First-principles data

monoclinic TiSiO4 (P2) by rigid-ion Morse (force field) -> average volume per atom 16 A^3/atom